At the DFT (PBEsol) level, zinc blende aluminum arsenide (space group F-43m, No. 216) shows an average κL at room temperature of 73.56 W m⁻¹ K⁻¹ and an isotopically pure lattice thermal conductivity κ_pure at room temperature, averaged over x, y and z of 73.56 W m⁻¹ K⁻¹. Experimentally, AlAs (F-43m) has a thermal conductivity of 0.91 W/(cm K), or 91 W/(m K).

At the PET-MAD-S 1.6 (machine-learned potential) level, ordered Sn0.5Si0.5O2 (space group P-421m, No. 113) shows an average κL at room temperature of 15.73 W m⁻¹ K⁻¹, a lattice thermal conductivity perpendicular to the c axis at room temperature of 13.45 W m⁻¹ K⁻¹, a lattice thermal conductivity parallel to c (300 K) of 20.29 W m⁻¹ K⁻¹ and an isotopically pure lattice thermal conductivity κ_pure at room temperature, averaged over x, y and z of 16.27 W m⁻¹ K⁻¹.

According to PET-OMat-S (machine-learned potential), AlInO3 (space group R3m, No. 160) (at p = 3 GPa) has an average κL at room temperature of 26.19 W m⁻¹ K⁻¹, a lattice thermal conductivity perpendicular to the c axis at room temperature of 27.97 W m⁻¹ K⁻¹, a lattice thermal conductivity parallel to c (300 K) of 22.62 W m⁻¹ K⁻¹ and an isotopically pure lattice thermal conductivity κ_pure at room temperature, averaged over x, y and z of 26.24 W m⁻¹ K⁻¹.

According to DFT (r2SCAN), ferroelectric LiNbO3 (space group R3c) has an average κL at room temperature of 4.479 W m⁻¹ K⁻¹, a lattice thermal conductivity perpendicular to the c axis at room temperature of 3.995 W m⁻¹ K⁻¹, a lattice thermal conductivity parallel to c (300 K) of 5.447 W m⁻¹ K⁻¹ and an isotopically pure lattice thermal conductivity κ_pure at room temperature, averaged over x, y and z of 4.486 W m⁻¹ K⁻¹. Measurements on LiNbO3 (R3c) find a thermal conductivity of 4.18 W/(m K), a thermal conductivity of 4.5 W/(m K) (single crystal, in the basal plane, 300 K) and a thermal conductivity of 4.4 W/(m K) (single crystal, along c, 300 K).

According to DFT (r2SCAN), GaNaS2 (space group P-3m1, No. 164) (remark: doubtful: two programs disagree under PBEsol) has an average κL at room temperature of 2.744 W m⁻¹ K⁻¹, a lattice thermal conductivity perpendicular to the c axis at room temperature of 3.096 W m⁻¹ K⁻¹, a lattice thermal conductivity parallel to c (300 K) of 2.041 W m⁻¹ K⁻¹ and an isotopically pure lattice thermal conductivity κ_pure at room temperature, averaged over x, y and z of 2.749 W m⁻¹ K⁻¹.

According to PET-MAD-S 1.6 (machine-learned potential), ZnGaAsS (space group R3m) has an average κL at room temperature of 19.11 W m⁻¹ K⁻¹, a lattice thermal conductivity perpendicular to the c axis at room temperature of 18.94 W m⁻¹ K⁻¹, a lattice thermal conductivity parallel to c (300 K) of 19.45 W m⁻¹ K⁻¹ and an isotopically pure lattice thermal conductivity κ_pure at room temperature, averaged over x, y and z of 19.68 W m⁻¹ K⁻¹.

At the DFT (PBEsol) level, ordered MgSe0.5S0.5 (space group P-4m2, No. 115) (1/1 SL) shows an average κL at room temperature of 15.19 W m⁻¹ K⁻¹, a lattice thermal conductivity perpendicular to the c axis at room temperature of 16.39 W m⁻¹ K⁻¹, a lattice thermal conductivity parallel to c (300 K) of 12.80 W m⁻¹ K⁻¹ and an isotopically pure lattice thermal conductivity κ_pure at room temperature, averaged over x, y and z of 16.09 W m⁻¹ K⁻¹.

According to DFT (PBEsol), ordered Sc0.25In0.25Al0.5N (space group R-3m, No. 166) (at p = 10 GPa) (remark: doubtful: the k-mesh, or the interpolation on it, may be too coarse) has an average κL at room temperature of 18.35 W m⁻¹ K⁻¹, a lattice thermal conductivity parallel to c (300 K) of 13.23 W m⁻¹ K⁻¹ and an isotopically pure lattice thermal conductivity κ_pure at room temperature, averaged over x, y and z of 18.37 W m⁻¹ K⁻¹.